HSE06 (relaxed in HSE06) gives the H2O/2OH defect from one additional water molecule in amorphous In-Ga-Zn-O (cation composition 2:1:3) (remark: a learned potential made the glass; not checked against measurements, and a related check on crystals missed) a standard deviation over sites beside voids of the energy as two hydroxyls less that as the whole molecule of 0.55 eV. HISS gives one added water molecule (whole or as two hydroxyls) in amorphous In-Ga-Zn oxide (In:Ga:Zn = 3:1:1) (remark: a learned potential made the glass; not checked against measurements, and a related check on crystals missed) a standard deviation over sites beside voids of the energy as two hydroxyls less that as the whole molecule of 0.33 eV. DD-PBE0 predicts that one H2O molecule incorporated in a-In₂O₃ (intact or as two OH groups) (remark: a learned potential made the glass; not checked against measurements, and a related check on crystals missed) has a standard deviation over sites beside voids of the energy as two hydroxyls less that as the whole molecule of 0.30 eV. HISS predicts that one added water molecule (whole or as two hydroxyls) in amorphous In-Zn oxide (In:Zn = 1:2) (remark: a learned potential made the glass; not checked against measurements, and a related check on crystals missed) has a standard deviation over sites beside voids of the energy as two hydroxyls less that as the whole molecule of 0.48 eV. hybrid DFT (HSE06) gives the H2O/2OH defect from one additional water molecule in amorphous In-Ga-Zn-O (cation composition 5:1:6) (remark: a learned potential made the glass; not checked against measurements, and a related check on crystals missed) a standard deviation over sites beside voids of the energy as two hydroxyls less that as the whole molecule of 0.38 eV.